We ran r2SCAN on MnFe2Ni3(101) (space group P4/mmm, tetragonal) (7.2 Å thin film) (remark: doubtful: it includes the strain energy of another functional's geometry) and found that its surface energy σ is 2.3 J/m². We ran PBEsol on YMnGe(001) (space group P4/nmm, tetragonal) (14.3 Å thin film) and found that its surface energy σ is 0.8 J/m². We ran HSEsol on S substituting for O in scheelite-type YVO4 (space group I41/a) (1 in 16) and found that its calculated largest energy gap near the Fermi level is 2.841 eV and its calculated energy of the lowest unoccupied state relative to the highest occupied state is 2.841 eV. In the lab, undoped YVO4 (I41/amd) shows an optical gap of 4.0 eV (approximate absorption edge). We ran HSE06 on Mg5Pd4In4(101) (space group I4/m, tetragonal) (9.9 Å thin film) (remark: doubtful: it includes the strain energy of another functional's geometry) and found that its surface energy σ is 1.0 J/m². We ran r2SCAN on Cs8S2TeSe (space group C2/m, monoclinic) and found that its Voigt–Reuss–Hill shear modulus is 4.81 GPa, its E_Hill is 12.89 GPa, its Cs4SSe–Cs4STe mixing energy (R-3m endmembers as reference) is 1.381 meV/atom, its Poisson's ratio (Hill) is 0.341, its vL (polycrystal) is 2.323 km s⁻¹ and its transverse elastic wave velocity in the polycrystal is 1.142 km s⁻¹. We ran HSE06 on Y2IrNi(010) (space group P21/m, monoclinic) (8.1 Å thin film) and found that its work function φ is 3.3 eV. We ran r2SCAN on Au4Ag5(100) (space group I4/mmm, tetragonal) (8.6 Å thin film) (remark: doubtful) and found that its minimum distance between any two atoms is 2.810 Å. We ran PBEsol+DMFT on a neutral selenium monovacancy (V_Se) (next to 2 Mn) in CsGdMnSe3 (space group Cmcm, orthorhombic) (36-atom simulation cell) (remark: not the ground state) and found that its largest long-lived d-shell local moment in the paramagnetic state is 4.691 Bohr magnetons and its instantaneous d-shell moment (maximum over sites) is 4.726 Bohr magnetons. When iodine replacing tellurium (I_Te) (site 3 of 4) in InGa5Te4S2 (space group Cm, monoclinic) (12.5% I-doped) is calculated with r²SCAN+D3(BJ), the cell length a is 17.42 Å, the b-axis lattice constant is 4.033 Å, the unit-cell parameter c is 10.45 Å, the average distance from the dopant site to its 3 nearest neighbors is 2.887 Å and the ΔV/V (per-atom volumes) is 1.833 %. We ran r2SCAN on Hf8Sb3As (space group Amm2, orthorhombic) and found that its average bond length from Sb to its 9 closest atoms is 2.941 Å. We ran r²SCAN+D3(BJ) on Li2Ta3N5 (space group C2/m, monoclinic) and found that its average volume per atom is 10 Å³ per atom. When a neutral Hf vacancy (site 1 of 2) in Hf3Zr4N7 (space group C2/m) (42-atom cell) is calculated with HSE12, the D(E) averaged from about 0.4 eV below to about 0.4 eV above EF is 0.232 states/eV per atom. When a neutral Al vacancy in Hf2AlSi2 (space group Immm) (30-atom cell, from the pure elements) is calculated with r2SCAN, the formation energy E_f is 0.5 eV. When NbRhNi(010) (space group Amm2, orthorhombic) (3.6 Å thin film) is calculated with r2SCAN, the work function φ is 4.2 eV. We ran SOGGA on a neutral Si vacancy (10-fold site) in IrCo3Si2 (space group Pmc21) (24-atom cell, from the pure elements) (remark: doubtful: it includes the strain energy of another functional's geometry) and found that its formation energy E_f is 4.2 eV. When Na5HCl4 (space group I4/mmm, tetragonal) is calculated with r2SCAN, the CBM effective mass is 0.42 m₀.